{"compound": "bare Ir(111) surface", "system": "surface Ir atom (bonded to 9 Ir, and to Cl of the adsorbate; level with the adsorbate-free surface's top heavy atom; one of 4 alike) beside reacted GaCl3 (split into Cl2Ga (on Ir) and Cl (on Ir)), adsorbate coverage of 0.98 per nm²", "method": "r2SCAN+rVV10", "remark": "other products may be lower", "minimum Ir–Ir bond length [angstrom]": 2.63, "longest Ir–Ir bond length [angstrom]": 2.80, "surface–adsorbate Ir–Cl bond length [angstrom]": 2.49}